Computed values

We ran r2SCAN meta-GGA on an In atom (bonded to 5 O at 2.03 to 2.16 Å) in amorphous InGaZnO4 of low density (5.53 g/cm³) (defect-free, quenched sample 8) (remark: such values missed their lab check, which had only other elements; a learned potential made the glass; the sign means little, as η is near 1) and found that its QCC C_Q for In-115 is -196 MHz and its EFG tensor asymmetry is 0.95.